At the optB86b-vdW level, YbHgSn intermetallic (P6₃mc, No. 186) (remark: doubtful) shows a density of states within about 0.2 eV of the Fermi energy of 0.178 states/eV per atom.